formula & space group & case & functional & E_strained − E_unstrained [meV/atom] & average in-plane normal stress (+ tensile, − compressive) [GPa] \\
\hline
SrMgSe2 & R-3m & +0.5% (0001) biaxial strain & PET-OMat-S (machine-learned potential) & 0.370 & 0.457 \\